tetragonal Pt12ZrHf3 in P4/mmm, no. 123; DFT (r2SCAN); width of hyperbolic range 0.00 eV; mean interband ε2 from 800 to 2500 nm 9.1
tetragonal AlGa2CuSr in I-4m2, no. 119; DFT (r2SCAN); interband ε2 (3 eV) 13; interband ε2 (5 eV) 6.2
MgZn2TeO6 in C2/c; hybrid DFT (HSE06); calculated least direct gap 3.83 eV; calculated band gap with spin-orbit coupling 3.64 eV; calculated least direct gap with spin-orbit coupling 3.84 eV
cubic Ga3Se4 in P-43m, no. 215; r2SCAN+rVV10; energy of formation -0.55 eV/atom
orthorhombic TiNi2Si in Cmcm, no. 63; DFT (r2SCAN); energy of formation -0.66 eV/atom
Hf2ON2 in P1; DFT (r2SCAN); electron mass (at 21° from [10−1]) 0.58 m_e; electron mass (at 18° from b) 0.69 m_e; electron mass (at 20° from the normal to the ab plane) 0.74 m_e
monoclinic C6H10N18O4 in P21/c, no. 14; r2SCAN+rVV10; electrons per atom (filled shells, N 2p) 3.2; band centre from the valence band top (filled shells, N 2p) -4.70 eV
tetragonal SnGaZn2Sr in I4mm, no. 107; DFT (r2SCAN); interband ε2 (3 eV) 18; interband ε2 (5 eV) 4.9
tetragonal BeAg2GeO4 in I-4, no. 82; DFT (r2SCAN); bulk modulus 130 GPa
triclinic C6H20CoN2O12 in P-1, no. 2; r2SCAN+U+rVV10; shear modulus 8.0 GPa; Young's modulus 21.9 GPa; Poisson ratio 0.36; density 1.87 g/cm³; hydrostatic bulk modulus 22.7 GPa; universal anisotropy index 5.2
CsRb2ZnCl5 in I4/mcm; hybrid DFT (HSE06); calculated least direct gap 5.76 eV; calculated band gap with spin-orbit coupling 5.74 eV
RbPbVBr6 in C2; r2SCAN+U+rVV10; Curie Weiss temperature 7.9 K
yellow-phase CsSnI3 in Pnma; r2SCAN+rVV10; field gradient Vzz (Cs) 3.78 ×10²¹ V/m²; field gradient's asymmetry (Cs) 0.60; quadrupole coupling size (Cs) 0.314 MHz; highest NQR line (Cs) 0.065 MHz; field gradient Vzz (Sn) -4.88 ×10²¹ V/m²; field gradient's asymmetry (Sn) 0.34
CaPdZn3 in Cmcm; DFT (r2SCAN); states at the Fermi level 0.41 per eV per atom
orthorhombic Li13Si4 in Pbam, no. 55; DFT (r2SCAN); states at the Fermi level 0.12 per eV per atom
monoclinic Zn11CuMg in C2/m, no. 12; DFT (r2SCAN); interband ε2 (3 eV) 11; interband ε2 (5 eV) 2.6
orthorhombic Ga7Zn2Y3 in Cmmm, no. 65; DFT (r2SCAN); interband ε2 (3 eV) 17; interband ε2 (5 eV) 7.1
cubic AuAgSc2 in Fm-3m, no. 225; DFT (r2SCAN); colour CIELAB (L*) 62; colour CIELAB (a*) 15; colour CIELAB (b*) -3; colour CIELAB (C*) 15
orthorhombic InCuTlF6 in Imma, no. 74; r2SCAN+U; electrons per atom (filled shells, In 5s) 0.4; band centre from the valence band top (filled shells, In 5s) -5.58 eV; electrons per atom (filled shells, In 5p) 0.5; band centre from the valence band top (filled shells, In 5p) -3.89 eV; electrons per atom (filled shells, F 2p) 5.6; band centre from the valence band top (filled shells, F 2p) -2.96 eV
orthorhombic Au2Ir2La5 in Cmce, no. 64; DFT (r2SCAN); mean Bader charge (La) 1.36 e; mean Bader charge (Ir) -1.88 e; mean Bader charge (Au) -1.52 e
monoclinic Cu3BaAs2 in C2/m, no. 12; DFT (r2SCAN); plasma frequency 2.98 eV; rms Fermi velocity 4.49 ×10⁵ m/s; resistivity times mean free path 26.1 ×10⁻¹⁶ Ω m²; lowest plasma frequency 1.96 eV; highest plasma frequency 4.12 eV; resistivity times mean free path along best axis 14.3 ×10⁻¹⁶ Ω m²
tetragonal Ni2ZnK3F9 in P4/mmm, no. 123; r2SCAN+U shifted to the HSE06 gap; onset of direct absorption at 1 per μm 6.72 eV; calculated onset above band gap 0.41 eV; onset of direct absorption at 10 per μm 6.96 eV; direct absorption at 589 nm 0.00 per μm; efficiency of an ideal solar cell 0.5 μm thick by direct absorption 0.0 %
monoclinic Sc2Tl2TeS6 in C2/m, no. 12; r2SCAN+rVV10; electron density of states mass 0.79 m_e; effective density of conduction states at 300 K 1.8e+19 per cm³; distance to the next conduction band 0.58 eV; hole mass 0.83 m_e; hole density of states mass 2.1 m_e; effective density of valence states at 300 K 7.4e+19 per cm³
orthorhombic PuK3O4 in Cmmm, no. 65; r2SCAN+U; calculated least direct gap 1.88 eV; calculated band gap with spin-orbit coupling 1.82 eV
Tl3Sc(BO3)2 in P-3m1; DFT (r2SCAN); electrons per atom (filled shells, Tl 6s) 1.7; band centre from the valence band top (filled shells, Tl 6s) -3.51 eV; electrons per atom (filled shells, Tl 6p) 0.7; band centre from the valence band top (filled shells, Tl 6p) -3.20 eV; electrons per atom (filled shells, Sc 3d) 1.2; band centre from the valence band top (filled shells, Sc 3d) -3.60 eV
tetragonal InIr2U2 in P4/mbm, no. 127; DFT (r2SCAN); energy of formation -0.62 eV/atom
Cs2TlAlF6 in Fm-3m; r2SCAN shifted to the HSE06 gap; refractive index at long wavelengths 1.60; electronic permittivity 2.57; refractive index at 589 nm 1.62; Abbe number 51; onset of direct absorption at 1 per μm 7.02 eV; calculated onset above band gap 0.24 eV
monoclinic HgSH in P21/c, no. 14; r2SCAN+rVV10; calculated band gap 1.96 eV
tetragonal PdNiBa2N in P4/mmm, no. 123; DFT (r2SCAN); reflectance (450 nm) 47 %; reflectance (550 nm) 45 %; reflectance (633 nm) 46 %; reflectance (650 nm) 46 %
orthorhombic NiZnMg14O16 in Pmmm, no. 47; r2SCAN+U; field gradient Vzz (Zn) 0.69 ×10²¹ V/m²; field gradient's asymmetry (Zn) 0.41; quadrupole coupling size (Zn) 2.04 MHz; highest NQR line (Zn) 0.594 MHz; field gradient Vzz (Ni) -0.74 ×10²¹ V/m²; field gradient's asymmetry (Ni) 0.08
BaCr2S3 in Cmcm; hybrid DFT (HSE06); calculated band gap 0.84 eV
Zn2InGa3 in C2/m; DFT (r2SCAN); energy of formation 0.06 eV/atom